Simulation summary

Ga$_3$CuCa$_4$ (Pmm2, #25) by r2SCAN → resistivity times mean free path along worst axis 126 ×10⁻¹⁶ Ω m²
LaY2In (P4/mmm) by r2SCAN → resistivity times mean free path along worst axis 51.9 ×10⁻¹⁶ Ω m²
Sn$_4$Ag$_4$Sr$_3$ (Immm, #71) by r2SCAN → resistivity times mean free path along worst axis 30.0 ×10⁻¹⁶ Ω m²
In$_3$Mg$_5$Ba$_2$ (Ibam, #72) by r2SCAN → resistivity times mean free path along worst axis 39.8 ×10⁻¹⁶ Ω m²